Calculated properties

crystal & symmetry & case & method & remark & result & expt. \\
\hline
monoclinic YScNb$_{2}$O$_{8}$ (yttrium scandium niobium oxide) & C2 & Se$_{\mathrm{O}}$ defect (site 4 of 4), 1 in every 16 substituted & DD-r2SCANH & - & theoretical largest eigenvalue gap in the neighborhood of the Fermi level 3.835 eV; theoretical highest occupied to lowest unoccupied eigenvalue gap 3.835 eV & - \\
orthorhombic Ga$_{2}$In$_{6}$As$_{4}$SbP$_{3}$ & Fmm2 & - & r²SCAN & - & enthalpy of formation -0.35 eV per atom & - \\
tetragonal Ru-Rh-Al compound Ru$_{2}$RhAl$_{3}$ & P4/mmm & - & WC & - & mean density of states in a window of roughly ±0.4 eV centred on E$_{F}$ 0.576 states/eV per atom & - \\
tetragonal Mg-V-Rh compound MgV$_{2}$Rh$_{3}$ (1 1 0) & P4/mmm & film 8.0 angstroms in thickness & HSE06 & - & electron work function 4.51 eV & - \\
tetragonal Hf$_{3}$ZrIn$_{4}$N$_{8}$ (hafnium zirconium indium nitride) & I4mm & - & r2SCAN+SOC & doubtful: it includes the strain energy of another functional's geometry & enthalpy of formation -0.83 eV per atom & - \\
Sn3Ge4Se2Te5 & Cm & neutral Ge vacancy (site 1 of 4), 42-atom cell, from the pure elements & HSE06 & doubtful: it includes the strain energy of another functional's geometry & formation energy E$_{f}$ 0.35 eV & - \\
tetragonal Cr$_{2}$WMo$_{3}$Nb$_{2}$N$_{4}$ & I4mm & - & PBEsol & - & theoretical VBM–CBM gap 0.00 eV & - \\
tetragonal Ta-Au compound Ta$_{8}$Au (1 1 0) & I4/mmm & film 20.4 angstroms in thickness & rMS-RPBEl & - & theoretical VBM–CBM gap 0.00 eV & - \\
BaSn2Ge2 & I4/mmm & (100) surface, 9.8 Å film & HSE06 & - & electron work function 3.49 eV & - \\
monoclinic Bi$_{3}$Ba$_{2}$SbO$_{8}$ & Cm & - & r2SCAN+D3(BJ) & - & atomic volume 19.3 Å3/atom & - \\
monoclinic Sc$_{5}$GeSe$_{5}$ (1 0 0) & C2/m & film 11.4 angstroms in thickness & r2SCAN+SOC & doubtful: it includes the strain energy of another functional's geometry & specific surface energy 1.31 J m-2 & - \\
Sc5Hf3N8 & R-3m & C substituting for N (next to 2 Hf and 4 Sc), 1 in 16 & r2SCAN+D3(BJ)-ATM & - & mean density of states in a window of roughly ±0.4 eV centred on E$_{F}$ 0.174 states/eV per atom & - \\
cubic FeCaSrBaO$_{6}$ & F$\bar{4}$3m & Ba$_{\mathrm{i}}^{0}$ defect, 30-atom cell, chemical potentials of the pure elements & r²SCAN & - & formation energy E$_{f}$ -0.24 eV & - \\
cubic RbBaRhF$_{6}$ (rubidium barium rhodium fluoride) & F$\bar{4}$3m & - & r²SCAN & - & enthalpy of formation -2.94 eV per atom & - \\
monoclinic HfSSe & Cm & - & HISS+SOC & - & theoretical VBM–CBM gap 1.60 eV & - \\
monoclinic Sn$_{2}$Cd$_{2}$PSb$_{3}$ & C2 & In$_{\mathrm{Sn}}$ defect, 1 in every 8 substituted & r²SCAN & - & substitutional energy -0.05 eV & - \\
Mg2ScZn & P4mm & (110) surface, 17.8 Å film & r²SCAN & - & ⟨d$_{NN}$⟩ 2.887 Å; vertical distance between the film's topmost and bottommost nuclei 15.89 Å; shortest nearest-neighbor distance 2.779 Å & - \\
trigonal MoTa$_{3}$Si$_{2}$C$_{6}$ & P3m1 & B$_{\mathrm{C}}$ defect (site 5 of 6), 1 in every 24 substituted & PBEsol & - & mean density of states in a window of roughly ±0.4 eV centred on E$_{F}$ 0.384 states/eV per atom & - \\
orthorhombic NbWV$_{2}$S$_{8}$ (niobium tungsten vanadium sulfide) & Pmm2 & - & r2SCAN+D3(BJ) & - & mean density of states in a window of roughly ±0.4 eV centred on E$_{F}$ 0.280 states/eV per atom; spin polarisation near the Fermi level -33.58 %; largest on-site spin moment 1.302 Bohr magnetons & - \\
monoclinic Au-Zn-Al compound Au$_{5}$Zn$_{2}$Al$_{2}$ (0 1 0) & C2/m & film 8.7 angstroms in thickness & r²SCAN & - & ⟨d$_{NN}$⟩ 2.622 Å; vertical distance between the film's topmost and bottommost nuclei 6.683 Å; shortest nearest-neighbor distance 2.579 Å & - \\
SrGaAlSe4 & P4/nbm & (101) surface, 7.2 Å film & HSE06 & - & ⟨d$_{NN}$⟩ 2.437 Å; vertical distance between the film's topmost and bottommost nuclei 6.660 Å; shortest nearest-neighbor distance 2.229 Å & - \\
ZrSn2Se6 & P-3m1 & neutral Zr vacancy, 36-atom cell, from the pure elements & PET-OMat-S+D3(BJ) (machine-learned potential) & - & formation energy E$_{f}$ 6.39 eV & - \\
cubic K$_{2}$CsSb & - & - & HSEsol & - & theoretical direct gap E$_{g}$,dir 1.434 eV & band gap = 1.0 eV (cubic, AlCu2Mn type, p-type) \\
monoclinic Ni-Cu compound Ni$_{7}$Cu$_{3}$ & C2/m & - & EAM (force field) & - & Hill-averaged shear modulus G$_{H}$ 80.82 GPa; VRH-averaged elastic modulus E 208.4 GPa; Voigt-Reuss-Hill Poisson ratio ν$_{VRH}$ 0.289; isotropic aggregate V$_{P}$ 5.522 km/s; polycrystalline shear wave velocity 3.006 km/s; Θ$_{D}$ (elastic) 446.6 K & - \\